PBEsol gives perovskite SrTiO₃ with 1 Ti replaced by Ge in a supercell of 8 formula units (stress-free, space group R3, pseudocubic axes a ≤ b ≤ c, single domain at 0 K and fixed strain) (remark: the same calculation in r2SCAN+rVV10 missed its lab check; a very soft mode makes the permittivity uncertain along one axis; functionals disagree over twofold along one direction; functionals disagree on whether it's polar; the cell is polar, so this may be a frozen ferroelectric's response; its symmetry isn't settled; omits the quantum motion that keeps real SrTiO3 non-polar) an average static permittivity ⟨εs⟩ of 1260, a static εr (E ∥ a) of 1260, a static relative permittivity along the b axis of 1260 and a static dielectric constant along c of 1260.
HSE06 gives a pair made of substitutional gallium on the silicon site and the silicon vacancy (GaSi–VSi) in zinc-blende Si₀.₅Ge₀.₅ [F4̄3m, No. 216] (alloy with ordered site occupancy, spin-only moment 1 μ_B at charge state -2, 0 μ_B at charge state -3) (remark: the same atoms are lower as another defect; the pair isn't bound at some charges; such values missed their lab check) a Franck–Condon relaxation energy in charge state -2 after a vertical transition from charge state -3 of 0.14 eV, a Huang–Rhys factor on the q = -2 potential energy surface, starting from the q = -3 structure of 9.6, an accepting-mode phonon energy ħΩ for charge state -2, along the -2/-3 configuration coordinate of 14 meV, a Franck–Condon relaxation energy in charge state -3 after a vertical transition from charge state -2 of 0.14 eV, a Huang–Rhys factor on the q = -3 potential energy surface, starting from the q = -2 structure of 9.8 and an accepting-mode phonon energy ħΩ for charge state -3, along the -2/-3 configuration coordinate of 14 meV.
ωB97X-D3(BJ) predicts that gaseous Ga(SiH3)3⁺ (doublet, cation of: tris(silyl)gallium) has a shortest central atom–ligand distance d(Ga–Si) of 2.395 Å, a largest Ga–Si separation between centre and ligand of 2.520 Å, a smallest silicon–gallium–silicon angle of 81 degrees and a largest ∠Si–Ga–Si of 142 degrees.
r2SCAN+rVV10 predicts that a C atom (in a molecule with no bond to the surface; bonded to 2 H and 2 C; one of 2 alike) of intact adsorbed BuOH on amorphous SiO₂ with 4.1 OH groups/nm² (coverage 0.69 × 10¹⁴ cm⁻²) (remark: one small patch, and a learned potential made the glass; the surface is metastable, as it has a lower form) has a shortest C–H bond length of 1.09 Å, a longest C–H bond length of 1.10 Å, a d_min(C–C) of 1.52 Å, a longest C–C bond of 1.53 Å and a height relative to the topmost heavy atom of the surface before adsorption of -1.0 Å.
optB88-vdW//rev-vdW-DF2 predicts that HCl adsorbed on (100)-oriented, Co/Si-terminated CoSi after prior adsorption of 8.5 Cl atoms per nm² (surface cell area 1.17 nm²) (remark: the same calculation in rev-vdW-DF2 missed its lab check on clean surfaces; the surface itself rearranges; it binds differently on the clean surface) has a change in E_ads with respect to the pristine surface (positive = less strongly bound) of 0.20 eV.
rev-vdW-DF2 gives the reaction Cu(Me-amd)* → Cu(CH3NC(CH3)NCH2)* + H* on Al-terminated θ-CuAl2(001) (Me-amd: N,N'-dimethylacetamidinate) (remark: this method puts whole depositions too far uphill) a reaction energy at infinite separation of the adsorbed species of 0.19 eV.
PBE0-D3(BJ)/SMD//B3LYP-D4 predicts that the reaction [Al(OH)₃–OSi(OH)₃]⁻(aq) + H₃PO₄(aq) (Al–O cleavage, Al silicate cluster model) (+3 explicit H₂O, c(etchant) = 1 mol/L, metal first coordinates the entering group, alternative to the most favorable path found) (remark: this method missed its lab check; the metal has fewer neighbors than in many solids, so may react far more easily than its film; the metal may hold too few waters; ωB97M-V's barriers on metals are below measured ones; forms with a further bridge, which can be much lower, were left out) has a Δ‡G at 25 °C (greatest increase from the reactants or any preceding local minimum) of 48.3 kJ/mol.
LDA gives SrTiO₃ (perovskite, 4 f.u.) with Ta-for-Ti substitution (×2) and Sr vacancy (×1) (energetically preferred among sampled configurations, mechanically free, C2 structure) (remark: not checked against measurements) a computed band gap Eg of 2.13 eV.
r2SCAN+rVV10 predicts that a free-standing (111) film of 2 cation layers cut from polar orthorhombic (Pca21) HfO2 (polar axis c, with 1 × (OH⁻ added on the positive face and H⁺ added on the negative face) per 45 Å² cell) (remark: not checked against measurements) has a separation of cation layers 1 and 2 (layer 1 at the face with positive polarization charge) of 2.937 Å.
a collision-limit estimate on PBE0-D3(BJ) predicts that the gas-phase reaction SnCl3Br → SnCl3 + Br (remark: not checked against measurements) has a log10 of the upper limit to the high-pressure-limit rate constant (s⁻¹) at 200 °C of -15.0, a log10 of the upper limit to the high-pressure-limit rate constant (s⁻¹) at 300 °C of -9.4 and a log10 of the upper limit to the high-pressure-limit rate constant (s⁻¹) at 400 °C of -5.5.
transition-state theory on optB88-vdW//r2SCAN+rVV10 predicts that the reaction C2H5O* + H2 → EtOH + H* at a full inhibitor layer of ethanol (bound by EtOH → C2H5O* + ½ H2; 6.7 per nm²) on pristine W(110) (at a gas pressure of 10 Pa, in a 1.48 nm² simulation cell) (remark: r2SCAN+rVV10 missed its lab check on layers' densities and losses; a barrierless path may exist; the loss may only thin the layer; the saddle may be that of another motion) has a lg(r_net / s⁻¹) per site, competing pathways excluded, T = 150 °C of -6.4, a lg(r_net / s⁻¹) per site, competing pathways excluded, T = 250 °C of -2.7, a lg(r_net / s⁻¹) per site, competing pathways excluded, T = 350 °C of -1.0 and a lg(r_net / s⁻¹) per site, competing pathways excluded, T = 450 °C of -0.3.
rev-vdW-DF2 gives SiCl2F adsorbed on Si-terminated C49-TiSi2(021) (axes a < c < b) a shortest bond from adsorbate Si to surface Si of 2.34 Å, an intra-adsorbate F–Si bond length of 1.62 Å and an intra-adsorbate Si–Cl bond length of 2.06 Å.
RPBE//rev-vdW-DF2 predicts that the surface reaction cyclo[C(C(CH₂)₂)CHCHC(CH₃)CHCH](a) → cyclo[C(C(CH₂)₂)CCHC(CH₃)CHCH](a) + H(a) on the Ru(101̄5) facet has an ETS − EIS, with the adsorbed reactant as initial state of 1.02 eV.
binary-encounter-Bethe (BEB) theory on Hartree-Fock orbitals with an ωB97M-V threshold gives gaseous Re(OMe) (name: methoxorhenium) (remark: not checked against measurements; Hartree-Fock's electronic state may differ from DFT's) a peak electron-impact total ionization cross section (TICS) of 9.71 Å² and an electron energy at the peak of the ionisation cross section of 72 eV.
r2SCAN + dilute-defect thermodynamics gives Ni₂Al₃ [P3̄m1, No. 164] (0.2 at.% Ni-rich) (remark: this method missed its lab check on diffusion in compounds; a lower path may exist) a total effective activation energy Qc for diffusion parallel to the c axis by the Al antisite/vacancy defect pair at 300 °C, sum of formation and migration terms of 5.43 eV, a total effective activation energy Qc for diffusion parallel to the c axis by the Ni antisite/vacancy defect pair at 300 °C, sum of formation and migration terms of 5.48 eV, an effective activation energy for divacancy-mediated diffusion along the c axis at 300 °C (formation + migration) of 4.99 eV and an Ea,eff for Ni_i-mediated diffusion along [001] at 300 °C (formation + migration) of 5.21 eV.
PBE0-D3(BJ)//ωB97X-D3(BJ) predicts that dissociative electron attachment to gas-phase WH₂Cl₄ yielding WHCl₄⁻ + H (remark: not checked against measurements) has a reaction threshold energy from thermochemistry at 0 K of -1.10 eV.